Compound, Case, Theory, Remark, Result
otherwise H-saturated Si(110) surface, "band of the antisymmetric Si-H stretch of SiH3 bonded to Si (2 modes per cell) at the reacting site before the step Si2H5* → SiH* + SiH4(g) (at two bonded surface atoms (Si-Si2H5 and Si-H)), cell area 1.3 nm²", PBEsol, -, mean internuclear distance r of the bonds taking part in the stretch 1.499 Å
α-cristobalite SiO2(101) surface with 4.9 single silanol groups per nm², "band of the O-H stretch of OH bonded to Hf (the highest in wavenumber of 3 such; one mode per cell) at the reacting site before the step Hf-O-H* + ZrCl4 → Hf-O-ZrCl3* + HCl (earlier: HfCl4 binds at O-H and loses Cl as HCl, then H2O replaces the grafted group's Cl with OH, releasing HCl (three times)), cell area 1.6 nm²", r2SCAN+rVV10, -, mean internuclear distance r of the bonds taking part in the stretch 0.954 Å; bond-parallel Cartesian force constant k_∥ between the two bonded atoms 53.3 eV/Å²
β-Si3N4(0001) covered with NH2 (6.0 nm⁻²) and NH (6.0 nm⁻²), "band of the antisymmetric Mo-F stretch of F bonded to Mo (mixed with the wag of NH2 bonded to Si; motion of the slab's own bonds; 5 modes per cell) at the reacting site before the step N-MoF5* + N2H4 → N-MoF4(NHNH2)* + HF (earlier: MoF6 binds at N-H and loses F as HF; one surface proton had also moved), cell area 1.5 nm²", PBEsol, -, mean internuclear distance r of the bonds taking part in the stretch 1.898 Å
"OH-covered monoclinic HfO2(-111) (2.3 terminal OH nm⁻², 2.3 bridging OH nm⁻²)", "band of the O-H stretch of OH bonded to two Hf (the lower in wavenumber of 2 such; one mode per cell) at the reacting site after the step O-HfCl3* + H2O → O-HfCl2(OH)* + HCl (earlier: HfCl4 binds at O-H and loses Cl as HCl), cell area 1.3 nm²", r2SCAN+rVV10, the product may have lower forms, mean internuclear distance r of the bonds taking part in the stretch 0.967 Å; bond-parallel Cartesian force constant k_∥ between the two bonded atoms 47.1 eV/Å²
surface-hydroxylated α-Al2O3(0001) with bridge-bonded OH at an areal density of 15.3 nm⁻², "band of the Al-O stretch of OH bonded to two Al (mixed with the motion of the slab's own bonds; 2 modes per cell) at the reacting site after the step O-H* + O-HfCl3* → (O)2HfCl2* + HCl (earlier: HfCl4 binds at O-H and loses Cl as HCl), cell area 1.4 nm²", r2SCAN+rVV10, the product may have lower forms, mean internuclear distance r of the bonds taking part in the stretch 1.814 Å; bond-parallel Cartesian force constant k_∥ between the two bonded atoms 11.1 eV/Å²
"Ge(100)-(2×1), with one OH and one H on each dimer, and every OH on the same side of the row", "band of the Hf-Cl stretch of Cl bonded to Hf (the higher in wavenumber of 2 such; one mode per cell) at the reacting site after the step O-H* + HfCl4 → O-HfCl3* + HCl, 1.3 nm² cell", rev-vdW-DF2, the product may have lower forms, mean internuclear distance r of the bonds taking part in the stretch 2.341 Å
clean Ru(0001), "band of the Ru-C stretch of CH bonded to two C and Ru (mixed with the skeletal bend at CH bonded to two C and Ru; the higher in wavenumber of 2 such; one mode per cell) at the reacting site after the step aniline → NHPh* + H* (aniline dissociates at a bond to H), cell area 1.0 nm²", r2SCAN+rVV10, the product may have lower forms, mean internuclear distance r of the bonds taking part in the stretch 2.159 Å; bond-parallel Cartesian force constant k_∥ between the two bonded atoms 7.0 eV/Å²; share of the assigned vibration in the band 53 %
bare AlN(10-10), "band of the Mo-N stretch of N bonded to two Al and Mo (one mode per cell) at the reacting site after the step MoO2Cl2 → MoO2Cl* + Cl*, 0.9 nm² cell", PBEsol, the product may have lower forms, mean internuclear distance r of the bonds taking part in the stretch 1.830 Å